Relaxed structures from a DFT study of Si on Ge's site next to a vacancy of Ge in Ge (Fd-3m)

They can include metastable forms and reference structures, such as a clean host or a free molecule. Learned potentials proposed many of the starting structures, and made any amorphous part.

A periodic cell (Ge214Si), relaxed in HSE06:
215
Lattice="-16.9712 0.0001 0 -0.0001 16.9732 0 0 0 -16.9735" pbc="T T T"
Ge -4.95 0.707 -16.265
Ge -13.431 3.549 -16.253
Ge -7.778 3.535 -16.262
Ge -2.122 3.535 -16.256
Ge -16.264 6.365 -16.275
Ge -10.591 6.354 -16.293
Ge -13.437 9.193 -16.272
Ge -7.793 9.188 -16.253
Ge -2.109 9.199 -16.253
Ge -16.275 12.039 -16.293
Ge -10.609 12.021 -16.276
Ge -13.442 14.838 -16.253
Ge -7.779 14.851 -16.257
Ge -2.123 14.852 -16.262
Ge -16.261 0.704 -16.247
Ge -10.612 0.711 -16.247
Ge -4.954 6.369 -16.247
Ge -4.947 12.018 -16.247
Ge -9.196 4.953 -14.851
Ge -12.005 7.761 -14.887
Ge -14.868 10.625 -14.887
Ge -0.705 13.434 -14.851
Ge -12.025 2.133 -14.833
Ge -6.363 2.12 -14.846
Ge -0.704 2.128 -14.836
Ge -14.852 4.977 -14.844
Ge -3.529 4.954 -14.836
Ge -6.377 7.782 -14.833
Ge -0.681 7.778 -14.844
Ge -9.221 10.609 -14.843
Ge -3.524 10.605 -14.833
Ge -12.02 13.409 -14.843
Ge -6.372 13.433 -14.837
Ge -14.847 16.254 -14.833
Ge -9.197 16.259 -14.837
Ge -3.538 16.267 -14.846
Ge -13.436 0.707 -13.425
Ge -7.783 0.709 -13.428
Ge -2.116 0.703 -13.427
Ge -4.954 3.541 -13.427
Ge -16.252 3.557 -13.428
Ge -10.614 3.56 -13.421
Ge -13.443 6.427 -13.432
Ge -7.808 6.376 -13.421
Ge -2.101 6.378 -13.428
Ge -16.202 9.187 -13.432
Ge -10.682 9.211 -13.423
Ge -4.95 9.193 -13.425
Ge -13.419 11.948 -13.423
Ge -7.8 12.009 -13.429
Ge -2.098 12.016 -13.421
Ge -16.254 14.823 -13.421
Ge -10.621 14.83 -13.429
Ge -4.949 14.847 -13.428
Ge -14.844 2.133 -12.015
Ge -9.203 2.132 -12.017
Ge -3.516 2.142 -12.017
Ge -12.038 5 -12.022
Ge -6.379 4.962 -12.017
Ge -0.613 5.045 -12.011
Ge -9.249 7.799 -12.019
Ge -3.525 7.785 -12.015
Ge -14.504 8.125 -11.958
Si -12.287 10.343 -12.014
Ge -6.376 10.602 -12.015
Ge -0.658 10.592 -12.022
Ge -9.286 13.344 -12.013
Ge -14.83 13.381 -12.019
Ge -3.525 13.427 -12.017
Ge -6.386 16.244 -12.017
Ge -12.028 16.254 -12.015
Ge -0.696 16.251 -12.017
Ge -10.794 11.836 -10.665
Ge -16.258 0.707 -10.609
Ge -10.614 0.706 -10.609
Ge -4.951 0.706 -10.609
Ge -13.436 3.565 -10.609
Ge -7.826 3.582 -10.602
Ge -2.071 3.586 -10.616
Ge -4.951 6.371 -10.609
Ge -16.087 6.543 -10.649
Ge -10.768 6.522 -10.575
Ge -7.808 9.193 -10.609
Ge -2.093 9.193 -10.609
Ge -16.107 11.861 -10.575
Ge -4.951 12.016 -10.609
Ge -13.437 14.822 -10.609
Ge -7.83 14.8 -10.616
Ge -2.076 14.804 -10.602
Ge -12.326 8.083 -9.256
Ge -14.546 10.303 -9.256
Ge -12.028 2.132 -9.203
Ge -6.384 2.14 -9.2
Ge -0.699 2.133 -9.201
Ge -14.835 5.004 -9.199
Ge -9.279 5.035 -9.203
Ge -3.525 4.959 -9.201
Ge -6.376 7.784 -9.203
Ge -0.654 7.794 -9.199
Ge -9.253 10.59 -9.205
Ge -3.526 10.601 -9.203
Ge -12.04 13.377 -9.205
Ge -6.377 13.427 -9.201
Ge -0.623 13.351 -9.203
Ge -3.518 16.246 -9.2
Ge -14.845 16.255 -9.203
Ge -9.203 16.253 -9.201
Ge -13.436 0.706 -7.792
Ge -7.784 0.703 -7.791
Ge -2.118 0.709 -7.79
Ge -4.948 3.539 -7.79
Ge -16.258 3.561 -7.798
Ge -10.621 3.554 -7.788
Ge -13.43 6.421 -7.782
Ge -7.799 6.377 -7.788
Ge -2.096 6.371 -7.798
Ge -16.208 9.199 -7.782
Ge -10.666 9.186 -7.782
Ge -4.951 9.193 -7.792
Ge -13.443 11.964 -7.782
Ge -7.81 12.014 -7.804
Ge -2.104 12.009 -7.788
Ge -16.252 14.832 -7.788
Ge -10.616 14.82 -7.804
Ge -4.954 14.847 -7.791
Ge -14.847 2.134 -6.385
Ge -9.197 2.126 -6.38
Ge -3.538 2.12 -6.371
Ge -12.019 4.974 -6.369
Ge -6.371 4.953 -6.379
Ge -0.705 4.952 -6.367
Ge -9.218 7.776 -6.37
Ge -3.524 7.782 -6.385
Ge -6.381 10.605 -6.389
Ge -0.684 10.61 -6.369
Ge -14.853 13.413 -6.37
Ge -9.197 13.433 -6.369
Ge -3.531 13.433 -6.38
Ge -12.025 16.249 -6.389
Ge -6.364 16.267 -6.371
Ge -0.705 16.259 -6.379
Ge -14.871 7.758 -6.328
Ge -12.002 10.628 -6.328
Ge -16.261 0.712 -4.97
Ge -10.612 0.7 -4.971
Ge -4.951 0.706 -4.953
Ge -13.441 3.546 -4.962
Ge -7.779 3.535 -4.96
Ge -2.123 3.535 -4.956
Ge -4.946 6.368 -4.97
Ge -7.79 9.198 -4.963
Ge -2.112 9.188 -4.962
Ge -4.957 12.017 -4.971
Ge -13.431 14.84 -4.963
Ge -7.779 14.851 -4.957
Ge -2.123 14.851 -4.96
Ge -16.28 6.349 -4.921
Ge -10.608 6.365 -4.94
Ge -13.437 9.193 -4.947
Ge -16.265 12.022 -4.94
Ge -10.593 12.037 -4.922
Ge -12.022 2.117 -3.55
Ge -6.361 7.78 -3.551
Ge -3.541 10.607 -3.55
Ge -14.849 16.269 -3.551
Ge -6.366 2.122 -3.537
Ge -0.706 2.117 -3.543
Ge -14.853 4.939 -3.525
Ge -9.187 4.944 -3.534
Ge -3.54 4.952 -3.543
Ge -12.024 7.781 -3.531
Ge -0.719 7.777 -3.525
Ge -14.849 10.606 -3.531
Ge -9.183 10.61 -3.526
Ge -12.02 13.447 -3.526
Ge -6.362 13.435 -3.544
Ge -0.714 13.443 -3.533
Ge -9.195 16.269 -3.544
Ge -3.535 16.264 -3.537
Ge -13.436 0.706 -2.12
Ge -7.782 0.706 -2.122
Ge -2.12 0.707 -2.122
Ge -16.266 3.523 -2.113
Ge -10.607 3.524 -2.128
Ge -4.95 3.538 -2.122
Ge -13.436 6.361 -2.122
Ge -7.766 6.364 -2.13
Ge -2.134 6.363 -2.113
Ge -16.269 9.193 -2.122
Ge -10.604 9.193 -2.122
Ge -4.951 9.193 -2.12
Ge -13.436 12.026 -2.122
Ge -7.768 12.023 -2.114
Ge -2.133 12.023 -2.128
Ge -4.951 14.848 -2.122
Ge -16.266 14.864 -2.13
Ge -10.607 14.863 -2.114
Ge -14.849 2.12 -0.691
Ge -9.195 2.117 -0.7
Ge -3.535 2.122 -0.706
Ge -12.02 4.942 -0.715
Ge -0.713 4.944 -0.709
Ge -6.36 4.952 -0.7
Ge -14.85 7.78 -0.714
Ge -9.182 7.777 -0.719
Ge -3.538 7.78 -0.691
Ge -12.024 10.606 -0.713
Ge -6.364 10.607 -0.691
Ge -0.716 10.61 -0.715
Ge -14.852 13.448 -0.719
Ge -9.188 13.442 -0.709
Ge -3.541 13.435 -0.7
Ge -12.023 16.266 -0.691
Ge -6.366 16.264 -0.707
Ge -0.706 16.271 -0.7

A periodic cell (Ge214Si), relaxed in HSE06:
215
Lattice="-16.9712 0.0001 0 -0.0001 16.9732 0 0 0 -16.9735" pbc="T T T"
Ge -2.064 9.379 -16.452
Ge -2.155 14.694 -16.427
Ge -16.28 0.683 -16.272
Ge -10.6 0.718 -16.266
Ge -4.941 0.689 -16.28
Ge -13.454 3.532 -16.27
Ge -7.757 3.543 -16.271
Ge -2.12 3.536 -16.272
Ge -16.272 6.386 -16.28
Ge -10.614 6.353 -16.266
Ge -4.925 6.396 -16.274
Ge -13.426 9.195 -16.267
Ge -7.806 9.179 -16.251
Ge -16.278 12.005 -16.34
Ge -10.606 12.023 -16.263
Ge -4.947 12.03 -16.324
Ge -13.408 14.862 -16.25
Ge -7.788 14.851 -16.266
Ge -12.028 2.126 -14.853
Ge -6.349 2.117 -14.856
Ge -0.713 2.11 -14.861
Ge -9.185 4.947 -14.854
Ge -14.864 4.957 -14.856
Ge -3.528 4.963 -14.861
Ge -6.36 7.783 -14.855
Ge -0.717 7.872 -14.944
Ge -14.858 10.607 -14.879
Ge -3.524 10.626 -14.911
Ge -6.359 13.44 -14.876
Ge -0.711 13.417 -14.908
Ge -3.526 16.181 -14.938
Ge -14.85 16.263 -14.854
Ge -12.019 7.774 -14.846
Ge -9.202 10.606 -14.841
Ge -12.009 13.439 -14.84
Ge -9.195 16.272 -14.846
Ge -2.127 0.66 -13.484
Ge -2.113 6.416 -13.488
Ge -16.272 9.207 -13.458
Ge -4.925 9.202 -13.468
Ge -13.449 12.028 -13.451
Ge -2.121 12.023 -13.466
Ge -16.28 14.84 -13.466
Ge -4.941 14.839 -13.457
Ge -13.439 0.707 -13.436
Ge -7.768 0.708 -13.438
Ge -16.273 3.534 -13.441
Ge -10.606 3.536 -13.44
Ge -4.938 3.539 -13.442
Ge -13.444 6.365 -13.437
Ge -7.772 6.365 -13.437
Ge -10.614 9.193 -13.426
Ge -7.766 12.018 -13.448
Ge -10.598 14.852 -13.424
Ge -14.855 2.123 -12.021
Ge -9.191 2.121 -12.024
Ge -3.529 2.103 -12.042
Ge -6.358 4.949 -12.022
Ge -12.021 4.952 -12.024
Ge -0.712 4.972 -12.044
Ge -14.864 7.783 -12.03
Ge -9.185 7.781 -12.02
Ge -3.528 7.789 -12.035
Ge -12.037 10.609 -12.022
Ge -6.34 10.611 -12.039
Ge -0.714 10.614 -12.034
Ge -14.868 13.434 -12.035
Ge -9.177 13.436 -12.019
Ge -3.527 13.432 -12.034
Ge -12.028 16.264 -12.018
Ge -6.349 16.263 -12.029
Ge -0.713 16.254 -12.037
Ge -16.274 0.702 -10.612
Ge -10.606 0.705 -10.608
Ge -4.939 0.704 -10.606
Ge -13.436 3.536 -10.608
Ge -7.776 3.536 -10.609
Ge -2.12 3.536 -10.609
Ge -16.273 6.369 -10.606
Ge -10.606 6.368 -10.609
Ge -4.938 6.369 -10.612
Ge -13.454 9.198 -10.605
Ge -7.757 9.199 -10.615
Ge -2.12 9.2 -10.609
Ge -16.275 12.023 -10.608
Ge -10.608 12.023 -10.609
Ge -4.937 12.023 -10.609
Ge -13.454 14.847 -10.612
Ge -7.759 14.848 -10.604
Ge -2.12 14.845 -10.608
Ge -12.021 2.12 -9.193
Ge -6.358 2.123 -9.195
Ge -0.713 2.101 -9.173
Ge -14.855 4.949 -9.195
Ge -9.191 4.952 -9.193
Ge -3.529 4.97 -9.175
Ge -12.028 7.781 -9.198
Ge -6.349 7.783 -9.189
Ge -0.713 7.788 -9.183
Ge -14.868 10.611 -9.182
Ge -9.178 10.609 -9.198
Ge -3.526 10.614 -9.183
Ge -12.037 13.435 -9.196
Ge -6.343 13.434 -9.181
Ge -0.715 13.431 -9.182
Ge -14.865 16.262 -9.187
Ge -9.185 16.264 -9.198
Ge -3.528 16.257 -9.182
Ge -13.445 0.707 -7.78
Ge -7.773 0.708 -7.78
Ge -16.274 3.539 -7.774
Ge -10.606 3.536 -7.777
Ge -4.939 3.534 -7.776
Ge -13.439 6.364 -7.78
Ge -7.768 6.365 -7.78
Ge -16.28 9.2 -7.755
Ge -10.6 9.193 -7.791
Ge -4.941 9.207 -7.761
Ge -13.448 12.017 -7.766
Ge -7.767 12.028 -7.769
Ge -2.121 12.023 -7.75
Ge -16.273 14.838 -7.758
Ge -4.93 14.845 -7.754
Ge -10.615 14.852 -7.792
Ge -2.113 0.656 -7.729
Ge -2.127 6.412 -7.733
Ge -14.865 2.114 -6.361
Ge -9.185 2.125 -6.363
Ge -3.528 2.11 -6.356
Ge -12.028 4.945 -6.363
Ge -6.349 4.956 -6.362
Ge -0.713 4.965 -6.353
Ge -14.85 7.782 -6.362
Ge -9.195 7.773 -6.371
Ge -12.013 10.606 -6.373
Ge -9.203 13.439 -6.376
Ge -12.019 16.271 -6.371
Ge -6.362 16.263 -6.363
Ge -3.526 7.865 -6.28
Ge -6.359 10.606 -6.341
Ge -0.707 10.624 -6.315
Ge -14.857 13.438 -6.338
Ge -3.53 13.422 -6.311
Ge -0.719 16.172 -6.271
Ge -10.615 0.719 -4.951
Ge -10.598 6.352 -4.951
Ge -13.408 9.178 -4.961
Ge -7.788 9.194 -4.95
Ge -10.606 12.023 -4.954
Ge -13.426 14.851 -4.95
Ge -7.808 14.867 -4.966
Ge -16.272 0.686 -4.937
Ge -4.93 0.681 -4.944
Ge -13.454 3.539 -4.946
Ge -7.759 3.531 -4.947
Ge -2.12 3.536 -4.944
Ge -16.28 6.394 -4.939
Ge -4.941 6.384 -4.938
Ge -16.27 12.03 -4.888
Ge -4.947 12.017 -4.894
Ge -2.155 9.355 -4.793
Ge -2.08 14.674 -4.773
Ge -14.815 10.591 -3.554
Ge -6.401 13.458 -3.557
Ge -12.037 2.123 -3.535
Ge -6.343 2.109 -3.533
Ge -0.715 2.11 -3.53
Ge -9.177 4.947 -3.535
Ge -14.868 4.962 -3.533
Ge -3.527 4.961 -3.531
Ge -12.009 7.768 -3.538
Ge -6.359 7.803 -3.539
Ge -0.711 7.835 -3.516
Ge -9.197 10.61 -3.534
Ge -12.014 13.436 -3.535
Ge -14.857 16.239 -3.537
Ge -3.53 16.212 -3.521
Ge -9.203 16.277 -3.538
Ge -3.473 10.913 -3.232
Ge -0.773 13.092 -3.191
Ge -13.448 0.694 -2.116
Ge -7.767 0.697 -2.127
Ge -2.121 0.678 -2.122
Ge -16.275 3.536 -2.122
Ge -10.608 3.537 -2.122
Ge -4.937 3.537 -2.122
Ge -13.449 6.378 -2.127
Ge -7.766 6.376 -2.117
Ge -2.121 6.393 -2.122
Ge -10.606 9.19 -2.122
Ge -16.278 9.268 -2.104
Ge -4.947 9.252 -2.129
Ge -13.429 12.023 -2.122
Ge -7.781 12.023 -2.122
Ge -16.27 14.789 -2.129
Ge -4.947 14.795 -2.116
Ge -10.606 14.855 -2.122
Si -0.716 10.872 -0.971
Ge -3.474 13.133 -1.012
Ge -14.868 2.109 -0.71
Ge -9.178 2.126 -0.708
Ge -3.526 2.111 -0.713
Ge -12.037 4.95 -0.708
Ge -6.34 4.967 -0.71
Ge -0.714 4.962 -0.713
Ge -14.858 7.807 -0.706
Ge -9.202 7.769 -0.705
Ge -3.524 7.839 -0.725
Ge -12.015 10.61 -0.709
Ge -6.401 10.588 -0.687
Ge -9.197 13.435 -0.709
Ge -14.815 13.455 -0.69
Ge -6.359 16.242 -0.705
Ge -0.707 16.216 -0.723
Ge -12.013 16.274 -0.705

A periodic cell (Ge214Si, charge -1, net moment 1 μB), relaxed in HSE06:
215
Lattice="-16.9712 0.0001 0 -0.0001 16.9732 0 0 0 -16.9735" pbc="T T T"
Ge -16.271 0.706 -16.267
Ge -10.606 0.708 -16.267
Ge -4.943 0.71 -16.267
Ge -13.459 3.56 -16.259
Ge -7.719 3.596 -16.273
Ge -2.114 3.568 -16.268
Ge -10.605 6.372 -16.267
Ge -4.737 6.578 -16.313
Ge -13.467 9.187 -16.268
Ge -7.747 9.201 -16.268
Ge -16.466 11.821 -16.297
Ge -10.609 12.016 -16.267
Ge -13.495 14.793 -16.273
Ge -7.755 14.829 -16.259
Ge -2.129 14.82 -16.268
Ge -16.363 6.467 -16.207
Ge -4.848 11.924 -16.207
Ge -0.971 8.037 -15.013
Ge -3.278 10.345 -15.013
Ge -12.029 2.13 -14.856
Ge -6.351 2.138 -14.857
Ge -0.71 2.133 -14.858
Ge -14.894 4.996 -14.861
Ge -9.176 4.964 -14.857
Ge -3.5 5.02 -14.858
Ge -12.032 7.783 -14.859
Ge -6.295 7.815 -14.858
Ge -14.914 10.574 -14.853
Ge -9.181 10.606 -14.858
Ge -12.038 13.424 -14.857
Ge -6.319 13.393 -14.861
Ge -0.741 13.373 -14.853
Ge -14.863 16.25 -14.857
Ge -9.185 16.258 -14.856
Ge -3.533 16.255 -14.859
Ge -2.122 0.708 -13.45
Ge -4.934 3.574 -13.466
Ge -7.741 6.381 -13.466
Ge -2.069 6.433 -13.461
Ge -16.335 9.142 -13.464
Ge -10.606 9.194 -13.45
Ge -4.882 9.246 -13.461
Ge -13.469 12.007 -13.461
Ge -2.174 11.953 -13.464
Ge -16.28 14.818 -13.461
Ge -13.44 0.7 -13.446
Ge -7.774 0.715 -13.446
Ge -16.268 3.549 -13.439
Ge -10.599 3.541 -13.447
Ge -13.447 6.37 -13.439
Ge -7.766 12.019 -13.439
Ge -10.615 14.847 -13.446
Ge -4.946 14.84 -13.439
Ge -14.853 2.121 -12.033
Ge -9.191 2.124 -12.026
Ge -3.531 2.141 -12.045
Ge -12.02 4.954 -12.033
Ge -6.355 4.96 -12.031
Ge -0.705 4.972 -12.03
Ge -14.873 7.778 -12.031
Ge -9.173 7.785 -12.045
Ge -3.54 7.776 -12.029
Ge -12.038 10.602 -12.043
Ge -6.343 10.61 -12.03
Ge -0.704 10.612 -12.03
Ge -14.859 13.428 -12.029
Ge -9.194 13.434 -12.033
Ge -3.538 13.415 -12.031
Ge -0.713 16.25 -12.043
Ge -12.024 16.264 -12.026
Ge -6.361 16.268 -12.033
Ge -16.268 0.696 -10.625
Ge -10.607 0.707 -10.611
Ge -4.945 0.721 -10.626
Ge -13.433 3.534 -10.616
Ge -7.773 3.542 -10.615
Ge -2.119 3.545 -10.618
Ge -16.259 6.36 -10.6
Ge -10.594 6.37 -10.626
Ge -4.947 6.368 -10.606
Ge -13.444 9.19 -10.618
Ge -7.77 9.197 -10.618
Ge -2.122 9.194 -10.617
Ge -16.268 12.019 -10.606
Ge -10.619 12.018 -10.625
Ge -4.955 12.028 -10.6
Ge -13.441 14.846 -10.614
Ge -2.125 14.843 -10.618
Ge -7.781 14.855 -10.616
Ge -12.021 2.122 -9.194
Ge -6.36 2.126 -9.198
Ge -0.709 2.112 -9.205
Ge -14.843 4.944 -9.19
Ge -3.535 4.949 -9.195
Ge -9.189 4.955 -9.198
Ge -12.012 7.78 -9.204
Ge -6.366 7.78 -9.195
Ge -0.709 7.781 -9.197
Ge -14.848 10.607 -9.195
Ge -9.202 10.607 -9.205
Ge -3.534 10.607 -9.197
Ge -12.025 13.432 -9.198
Ge -6.372 13.444 -9.19
Ge -0.708 13.439 -9.195
Ge -14.855 16.263 -9.198
Ge -9.193 16.266 -9.194
Ge -3.535 16.275 -9.204
Ge -13.438 0.704 -7.78
Ge -7.775 0.711 -7.78
Ge -2.122 0.708 -7.77
Ge -16.261 3.52 -7.787
Ge -10.603 3.539 -7.78
Ge -4.946 3.537 -7.774
Ge -13.421 6.363 -7.785
Ge -7.778 6.37 -7.774
Ge -2.12 6.364 -7.783
Ge -16.263 9.192 -7.782
Ge -10.606 9.194 -7.77
Ge -4.951 9.196 -7.783
Ge -13.436 12.019 -7.774
Ge -7.795 12.026 -7.787
Ge -2.123 12.024 -7.782
Ge -10.611 14.849 -7.78
Ge -16.269 14.852 -7.774
Ge -4.953 14.866 -7.785
Ge -14.851 2.112 -6.357
Ge -9.19 2.125 -6.363
Ge -0.705 4.939 -6.379
Ge -12.013 4.951 -6.357
Ge -6.361 4.954 -6.361
Ge -14.842 7.776 -6.375
Ge -3.531 7.784 -6.369
Ge -6.376 10.611 -6.379
Ge -0.71 10.605 -6.37
Ge -14.853 13.434 -6.361
Ge -9.202 13.436 -6.357
Ge -3.539 13.445 -6.375
Ge -12.025 16.263 -6.363
Ge -6.364 16.275 -6.357
Ge -3.533 2.132 -6.347
Ge -9.182 7.783 -6.347
Ge -12.03 10.604 -6.349
Ge -0.712 16.258 -6.349
Ge -16.252 6.347 -4.979
Ge -4.969 12.035 -4.979
Ge -16.269 0.702 -4.934
Ge -10.607 0.707 -4.949
Ge -4.946 0.713 -4.934
Ge -13.433 3.532 -4.946
Ge -7.774 3.541 -4.943
Ge -2.114 3.557 -4.93
Ge -10.602 6.369 -4.934
Ge -4.942 6.373 -4.947
Ge -13.454 9.187 -4.932
Ge -7.758 9.201 -4.93
Ge -2.121 9.195 -4.949
Ge -16.271 12.016 -4.948
Ge -10.613 12.018 -4.934
Ge -13.44 14.847 -4.942
Ge -2.129 14.833 -4.932
Ge -7.783 14.855 -4.946
Ge -0.685 7.758 -3.569
Ge -3.558 10.631 -3.569
Ge -12.018 2.119 -3.528
Ge -6.357 2.137 -3.519
Ge -0.707 2.128 -3.522
Ge -14.849 4.95 -3.536
Ge -9.178 4.958 -3.519
Ge -3.524 4.991 -3.51
Ge -12.028 7.779 -3.522
Ge -6.324 7.791 -3.51
Ge -14.887 10.597 -3.513
Ge -9.186 10.608 -3.521
Ge -12.036 13.43 -3.519
Ge -6.366 13.438 -3.536
Ge -0.719 13.4 -3.513
Ge -14.857 16.252 -3.519
Ge -9.196 16.269 -3.528
Ge -3.536 16.26 -3.522
Ge -13.442 0.705 -2.112
Ge -7.774 0.712 -2.113
Ge -2.122 0.707 -2.111
Ge -10.603 3.541 -2.113
Ge -16.273 3.557 -2.109
Ge -4.932 3.564 -2.108
Ge -13.451 6.369 -2.109
Ge -7.75 6.383 -2.108
Ge -2.126 6.452 -2.083
Ge -16.335 9.187 -2.095
Ge -10.607 9.194 -2.111
Ge -4.863 9.189 -2.083
Ge -13.463 12.006 -2.108
Ge -7.758 12.014 -2.109
Ge -2.128 11.952 -2.095
Ge -16.281 14.824 -2.108
Ge -10.609 14.845 -2.112
Ge -4.947 14.836 -2.109
Ge -14.858 2.131 -0.703
Ge -9.167 2.148 -0.699
Ge -3.526 2.135 -0.697
Ge -12.027 4.955 -0.703
Ge -0.704 5.001 -0.7
Ge -6.253 5.062 -0.686
Ge -14.893 7.772 -0.703
Ge -9.179 7.789 -0.697
Si -3.219 8.096 -0.669
Ge -12.035 10.599 -0.697
Ge -6.314 10.612 -0.699
Ge -14.961 13.326 -0.686
Ge -9.184 13.429 -0.703
Ge -3.544 13.394 -0.704
Ge -12.046 16.241 -0.699
Ge -6.36 16.261 -0.703
Ge -0.717 16.253 -0.697
Ge -1.098 10.219 -0.627
